RbBa2TaO5 (Immm, no. 71), (010) biaxial strain, ε = -1.6% | evGW0@PBEsol | calculated VBM–CBM gap 5.01 eV
VIr3 (Pm-3m, no. 221), -1.5% uniaxial strain parallel to [001] | DFT-PBEsol | calculated VBM–CBM gap 0.00 eV
YSc3O8 (Cm, no. 8), (010) biaxial strain, ε = -0.8% | OFR2 | calculated VBM–CBM gap 3.63 eV
BaMg2O3 (Immm), at 12 GPa | QSGW | calculated VBM–CBM gap 6.33 eV
NbMo4 (R-3m, no. 166), using the VMo4 cell parameters | DFT-HSE06 | calculated VBM–CBM gap 0.00 eV
CaNi2InZn2 (P-3m1) | DFT-HSE06 | calculated VBM–CBM gap 0.00 eV
MgZnHgO3 (P2/m) | B1WC | calculated VBM–CBM gap 2.04 eV
Sc3Pd (Immm, no. 71) | r2SCAN+rVV10 | calculated VBM–CBM gap 0.00 eV